HSE06 predicts that $\mathrm{B_{C}}$ in 3C-carborundum (F-43m) (3C polytype, charge 0, spin 1/2, about C1 symmetry, nucleus: C with 4 Si at 1.89 to 1.91 Å, 3.04 Å from the atom with the most spin) has a principal ¹³C hyperfine coupling constant of smallest magnitude of 7.08 MHz, a principal ¹³C hyperfine coupling constant of intermediate magnitude of 7.19 MHz, a largest-magnitude principal value of the ¹³C hyperfine tensor of 27.8 MHz and a core contribution to A$_{iso}$(¹³C) of -7.55 MHz.

HSE06 gives O on C's site next to a vacancy of C in C (Fd-3m) (charge -2, spin 1, about Cs symmetry, nucleus: C with 4 C at 1.54 to 1.55 Å, 5.14 Å from the atom with the most spin, mean of 2 alike) a principal ¹³C hyperfine coupling constant of smallest magnitude of 12.0 MHz, a principal ¹³C hyperfine coupling constant of intermediate magnitude of 12.1 MHz, a largest-magnitude principal value of the ¹³C hyperfine tensor of 17.3 MHz and a core contribution to A$_{iso}$(¹³C) of -1.55 MHz.

HSE06 predicts that $\mathrm{C_{O}}$-$\mathrm{B_{Si}}$ in α-quartz silicon dioxide (charge 0, spin 1/2, about C1 symmetry, nucleus: C with 1 O at 1.38 Å, 1 B at 1.55 Å and 1 Si at 1.85 Å, part of the defect and with the most spin) has a principal ¹³C hyperfine coupling constant of smallest magnitude of 3.75 MHz, a principal ¹³C hyperfine coupling constant of intermediate magnitude of 6.38 MHz, a largest-magnitude principal value of the ¹³C hyperfine tensor of 223 MHz and a core contribution to A$_{iso}$(¹³C) of -84.2 MHz.

HSE06 predicts that $\mathrm{F_{i}}$-$\mathrm{C_{i}}$ in elemental silicon (charge 0, spin 1/2, about Cs symmetry, nucleus: C with 3 Si at 1.79 to 1.87 Å, part of the defect and with the most spin) (remark: sensitive to the k-mesh) has a principal ¹³C hyperfine coupling constant of smallest magnitude of 7.81 MHz, a principal ¹³C hyperfine coupling constant of intermediate magnitude of 8.32 MHz, a largest-magnitude principal value of the ¹³C hyperfine tensor of 162 MHz and a core contribution to A$_{iso}$(¹³C) of -60.4 MHz.